Computed values

Ca$_{4}$Mg$_{3}$Cu in No. 123 was studied in r²SCAN, where its Cu 3d orbital occupancy per atom equals 9.9 and its Cu 3d-band center vs. E$_{F}$ (occupied states) equals -2.67 eV.
ZrAg4Zn5 in P4/mmm was studied in r²SCAN, where its Zr 4d orbital occupancy per atom equals 3.6, its Zr 4d-band center vs. E$_{F}$ (occupied states) equals -1.58 eV, its Ag 4d orbital occupancy per atom equals 9.9, its Ag 4d-band center vs. E$_{F}$ (occupied states) equals -5.34 eV, its Zn 3d orbital occupancy per atom equals 10 and its Zn 3d-band center vs. E$_{F}$ (occupied states) equals -7.64 eV.
Within r²SCAN, Mn$_{8}$Ga$_{4}$CN$_{3}$ in No. 164 is found to have a Mn 3d orbital occupancy per atom of 5.5, a Mn 3d-band center vs. E$_{F}$ (occupied states) of -3.15 eV, a Ga 4s orbital occupancy per atom of 1.2, a Ga 4s-band center vs. E$_{F}$ (occupied states) of -6.89 eV, a Ga 4p orbital occupancy per atom of 2.4 and a Ga 4p-band center vs. E$_{F}$ (occupied states) of -3.96 eV.
Au3TiTe4 in P-43m was studied in r2SCAN+rVV10, where its Au 5d orbital occupancy per atom equals 9.7, its Au 5d-band center vs. E$_{F}$ (occupied states) equals -4.42 eV, its Ti 3d orbital occupancy per atom equals 2.9, its Ti 3d-band center vs. E$_{F}$ (occupied states) equals -1.62 eV, its Te 5s orbital occupancy per atom equals 1.9 and its Te 5s-band center vs. E$_{F}$ (occupied states) equals -11.32 eV.
Within r²SCAN, Sr$_{2}$PtAu$_{3}$Ge$_{4}$ in No. 115 is found to have a Pt 5d orbital occupancy per atom of 9.1, a Pt 5d-band center vs. E$_{F}$ (occupied states) of -3.32 eV, an Au 5d orbital occupancy per atom of 9.6, an Au 5d-band center vs. E$_{F}$ (occupied states) of -5.30 eV, a Ge 4s orbital occupancy per atom of 1.7 and a Ge 4s-band center vs. E$_{F}$ (occupied states) of -8.64 eV.
Within r2SCAN+rVV10, C$_{32}$H$_{28}$N$_{6}$NiO$_{4}$ in No. 2 is found to have a C 2p orbital occupancy per atom of 2.8, a barycentre of the filled part of the C 2p band referenced to the valence band edge E$_{v}$ of -5.47 eV, an O 2p orbital occupancy per atom of 4.5 and a barycentre of the filled part of the O 2p band referenced to the valence band edge E$_{v}$ of -4.83 eV.
Ti$_{5}$CrIr$_{4}$ in No. 123 was studied in r²SCAN, where its Ti 3d orbital occupancy per atom equals 2.8, its Ti 3d-band center vs. E$_{F}$ (occupied states) equals -2.89 eV, its Cr 3d orbital occupancy per atom equals 5.3, its Cr 3d-band center vs. E$_{F}$ (occupied states) equals -1.50 eV, its Ir 5d orbital occupancy per atom equals 8.0 and its Ir 5d-band center vs. E$_{F}$ (occupied states) equals -4.01 eV.
Within r2SCAN+rVV10, Cs$_{3}$Pr$_{2}$TbTe$_{6}$ in No. 12 is found to have a Cs 5p orbital occupancy per atom of 6.0, a barycentre of the filled part of the Cs 5p band referenced to the valence band edge E$_{v}$ of -8.56 eV, a Pr 5d orbital occupancy per atom of 1.8, a Tb 5d orbital occupancy per atom of 1.8, a Te 5s orbital occupancy per atom of 1.7 and a barycentre of the filled part of the Te 5s band referenced to the valence band edge E$_{v}$ of -10.04 eV.
Within r2SCAN+rVV10, C$_{8}$H$_{4}$Br$_{2}$O$_{2}$ in No. 15 is found to have a C 2p orbital occupancy per atom of 2.7, a barycentre of the filled part of the C 2p band referenced to the valence band edge E$_{v}$ of -5.23 eV, a H 1s orbital occupancy per atom of 0.7, a barycentre of the filled part of the H 1s band referenced to the valence band edge E$_{v}$ of -7.17 eV, an O 2p orbital occupancy per atom of 4.0 and a barycentre of the filled part of the O 2p band referenced to the valence band edge E$_{v}$ of -5.85 eV.
EuRh$_{3}$Ge$_{7}$ in No. 167 was studied in r²SCAN, where its Ge 4s orbital occupancy per atom equals 1.4, its Ge 4s-band center vs. E$_{F}$ (occupied states) equals -8.50 eV, its Ge 4p orbital occupancy per atom equals 2.5 and its Ge 4p-band center vs. E$_{F}$ (occupied states) equals -3.80 eV.
Within r2SCAN+rVV10, Ag$_{4}$CuSe$_{4}$ in No. 1 is found to have an Ag 4d orbital occupancy per atom of 9.7, an Ag 4d-band center vs. E$_{F}$ (occupied states) of -4.22 eV, a Cu 3d orbital occupancy per atom of 9.6, a Cu 3d-band center vs. E$_{F}$ (occupied states) of -3.14 eV, a Se 4p orbital occupancy per atom of 4.7 and a Se 4p-band center vs. E$_{F}$ (occupied states) of -3.22 eV.
Within r²SCAN, Y$_{5}$Ni$_{2}$Sb in No. 140 is found to have an Y 4d orbital occupancy per atom of 2.1, an Y 4d-band center vs. E$_{F}$ (occupied states) of -1.70 eV, a Ni 3d orbital occupancy per atom of 8.8, a Ni 3d-band center vs. E$_{F}$ (occupied states) of -1.89 eV, a Sb 5s orbital occupancy per atom of 1.5 and a Sb 5s-band center vs. E$_{F}$ (occupied states) of -9.90 eV.
Within r²SCAN, BaSr$_{2}$In$_{3}$ in No. 123 is found to have a Ba 5p orbital occupancy per atom of 6.0, a Ba 5p-band center vs. E$_{F}$ (occupied states) of -14.05 eV, an In 5s orbital occupancy per atom of 1.6, an In 5s-band center vs. E$_{F}$ (occupied states) of -5.10 eV, an In 5p orbital occupancy per atom of 2.6 and an In 5p-band center vs. E$_{F}$ (occupied states) of -1.13 eV.
MgRhPd$_{6}$ in No. 123 was studied in r²SCAN, where its Rh 4d orbital occupancy per atom equals 8.2, its Rh 4d-band center vs. E$_{F}$ (occupied states) equals -2.47 eV, its Pd 4d orbital occupancy per atom equals 9.3 and its Pd 4d-band center vs. E$_{F}$ (occupied states) equals -2.72 eV.
Within r2SCAN+U, BiMnAlO5 in Pbam is found to have an Al 3p orbital occupancy per atom of 0.6, a barycentre of the filled part of the Al 3p band referenced to the valence band edge E$_{v}$ of -4.66 eV, an O 2p orbital occupancy per atom of 5.0 and a barycentre of the filled part of the O 2p band referenced to the valence band edge E$_{v}$ of -3.64 eV.
La$_{6}$PdAg$_{2}$ in No. 38 was studied in r²SCAN, where its La 5d orbital occupancy per atom equals 2.3, its La 5d-band center vs. E$_{F}$ (occupied states) equals -1.22 eV, its La 4f orbital occupancy per atom equals 0.1, its La 4f-band center vs. E$_{F}$ (occupied states) equals -1.21 eV, its Pd 4d orbital occupancy per atom equals 9.1 and its Pd 4d-band center vs. E$_{F}$ (occupied states) equals -3.71 eV.
AcHSe in P63/mmc was studied in r²SCAN, where its Ac 6d orbital occupancy per atom equals 1.8, its Ac 5f orbital occupancy per atom equals 0.4, its barycentre of the filled part of the Ac 5f band referenced to the valence band edge E$_{v}$ equals -1.30 eV, its H 1s orbital occupancy per atom equals 1.1, its barycentre of the filled part of the H 1s band referenced to the valence band edge E$_{v}$ equals -1.29 eV and its Se 4p orbital occupancy per atom equals 4.5.
Rb2Cd3ZnF12 in R-3m was studied in r²SCAN, where its Rb 4p orbital occupancy per atom equals 6.0, its Rb 4p-band center vs. E$_{F}$ (occupied states) equals -7.94 eV, its Cd 4d orbital occupancy per atom equals 9.8, its Cd 4d-band center vs. E$_{F}$ (occupied states) equals -5.29 eV, its Zn 3d orbital occupancy per atom equals 9.7 and its Zn 3d-band center vs. E$_{F}$ (occupied states) equals -4.39 eV.
Within r2SCAN+rVV10, Gd8CrTe13Cl in Cmc21 is found to have a Gd 5d orbital occupancy per atom of 1.9, a Gd 4f orbital occupancy per atom of 7.1, a Gd 4f-band center vs. E$_{F}$ (occupied states) of -5.84 eV, a Cr 3d orbital occupancy per atom of 4.8, a Cr 3d-band center vs. E$_{F}$ (occupied states) of -2.19 eV and a Te 5s orbital occupancy per atom of 1.7.
Rb$_{3}$KNa$_{2}$Br$_{6}$ in No. 12 was studied in r2SCAN+rVV10, where its Rb 4p orbital occupancy per atom equals 6.0, its barycentre of the filled part of the Rb 4p band referenced to the valence band edge E$_{v}$ equals -8.89 eV, its K 3p orbital occupancy per atom equals 6.0, its barycentre of the filled part of the K 3p band referenced to the valence band edge E$_{v}$ equals -11.35 eV, its Br 4p orbital occupancy per atom equals 5.8 and its barycentre of the filled part of the Br 4p band referenced to the valence band edge E$_{v}$ equals -0.57 eV.
YScSb$_{2}$ in No. 166 was studied in r2SCAN+rVV10, where its Y 4d orbital occupancy per atom equals 2.0, its Sc 3d orbital occupancy per atom equals 1.8, its Sc 3d-band center vs. E$_{F}$ (occupied states) equals -2.12 eV, its Sb 5s orbital occupancy per atom equals 1.6, its Sb 5s-band center vs. E$_{F}$ (occupied states) equals -9.23 eV and its Sb 5p orbital occupancy per atom equals 4.0.
NiCuSn in No. 131 was studied in r²SCAN, where its Ni 3d orbital occupancy per atom equals 9.0, its Ni 3d-band center vs. E$_{F}$ (occupied states) equals -2.21 eV, its Cu 3d orbital occupancy per atom equals 9.8, its Cu 3d-band center vs. E$_{F}$ (occupied states) equals -3.02 eV, its Sn 5s orbital occupancy per atom equals 1.5 and its Sn 5s-band center vs. E$_{F}$ (occupied states) equals -8.09 eV.
RbPb2F7 in Cmmm was studied in r²SCAN, where its Rb 4p orbital occupancy per atom equals 6.0, its Rb 4p-band center vs. E$_{F}$ (occupied states) equals -9.43 eV, its Pb 6s orbital occupancy per atom equals 1.4, its Pb 6s-band center vs. E$_{F}$ (occupied states) equals -6.00 eV, its Pb 6p orbital occupancy per atom equals 0.7 and its Pb 6p-band center vs. E$_{F}$ (occupied states) equals -5.06 eV.
Within r²SCAN, Y4ZnGa3 in Imm2 is found to have an Y 4d orbital occupancy per atom of 2.0, an Y 4d-band center vs. E$_{F}$ (occupied states) of -1.57 eV, a Zn 3d orbital occupancy per atom of 9.9, a Zn 3d-band center vs. E$_{F}$ (occupied states) of -7.13 eV, a Ga 4s orbital occupancy per atom of 1.1 and a Ga 4s-band center vs. E$_{F}$ (occupied states) of -6.23 eV.
Y$_{3}$V$_{2}$N$_{6}$ in No. 139 was studied in r²SCAN, where its Y 4d orbital occupancy per atom equals 1.4, its Y 4d-band center vs. E$_{F}$ (occupied states) equals -4.18 eV, its V 3d orbital occupancy per atom equals 3.2, its V 3d-band center vs. E$_{F}$ (occupied states) equals -4.71 eV, its N 2p orbital occupancy per atom equals 4.1 and its N 2p-band center vs. E$_{F}$ (occupied states) equals -4.21 eV.
Mg2Rh2Ge3 in C2/m was studied in r²SCAN, where its Rh 4d orbital occupancy per atom equals 8.6, its Rh 4d-band center vs. E$_{F}$ (occupied states) equals -3.17 eV, its Ge 4s orbital occupancy per atom equals 1.5, its Ge 4s-band center vs. E$_{F}$ (occupied states) equals -9.24 eV, its Ge 4p orbital occupancy per atom equals 3.0 and its Ge 4p-band center vs. E$_{F}$ (occupied states) equals -4.00 eV.
Cs$_{3}$La$_{2}$PuSe$_{6}$ in No. 12 was studied in r2SCAN+rVV10, where its Cs 5p orbital occupancy per atom equals 6.0, its barycentre of the filled part of the Cs 5p band referenced to the valence band edge E$_{v}$ equals -8.91 eV, its La 5d orbital occupancy per atom equals 1.7, its La 4f orbital occupancy per atom equals 0.2, its barycentre of the filled part of the La 4f band referenced to the valence band edge E$_{v}$ equals -1.60 eV and its Pu 6d orbital occupancy per atom equals 2.0.
ZrAsO$_{4}$ in No. 8 was studied in r²SCAN, where its Zr 4d orbital occupancy per atom equals 1.7, its barycentre of the filled part of the Zr 4d band referenced to the valence band edge E$_{v}$ equals -3.22 eV, its As 4s orbital occupancy per atom equals 0.9, its barycentre of the filled part of the As 4s band referenced to the valence band edge E$_{v}$ equals -7.24 eV, its As 4p orbital occupancy per atom equals 1.4 and its barycentre of the filled part of the As 4p band referenced to the valence band edge E$_{v}$ equals -4.06 eV.
La$_{4}$CoRu in No. 14 was studied in r²SCAN, where its La 5d orbital occupancy per atom equals 2.1, its La 5d-band center vs. E$_{F}$ (occupied states) equals -1.65 eV, its La 4f orbital occupancy per atom equals 0.2, its La 4f-band center vs. E$_{F}$ (occupied states) equals -1.55 eV, its Co 3d orbital occupancy per atom equals 8.0 and its Co 3d-band center vs. E$_{F}$ (occupied states) equals -1.57 eV.
Within r²SCAN, Zr$_{2}$NbSn in No. 123 is found to have a Zr 4d orbital occupancy per atom of 3.1, a Zr 4d-band center vs. E$_{F}$ (occupied states) of -1.57 eV, a Nb 4d orbital occupancy per atom of 4.4, a Nb 4d-band center vs. E$_{F}$ (occupied states) of -1.18 eV, a Sn 5s orbital occupancy per atom of 1.3 and a Sn 5s-band center vs. E$_{F}$ (occupied states) of -8.04 eV.
Within r²SCAN, Pd$_{6}$CuTe in No. 12 is found to have a Te 5p orbital occupancy per atom of 3.8 and a Te 5p-band center vs. E$_{F}$ (occupied states) of -5.45 eV.
Within r²SCAN, SrRhPt$_{2}$Ga$_{4}$ in No. 166 is found to have a Ga 4p orbital occupancy per atom of 2.2 and a Ga 4p-band center vs. E$_{F}$ (occupied states) of -3.68 eV.